Simulation summary

Within DFT-r2SCAN, a (0001)-oriented rhombohedral Rh₅Ge₃ surface (R3̄m, No. 166) is found to have an E_vac − EF of 5.0 eV.
Within r2SCAN+rVV10, Ru3Ga2As5 (I-43m) is found to have a magnetic moment per atom of 0.0 μB per atom.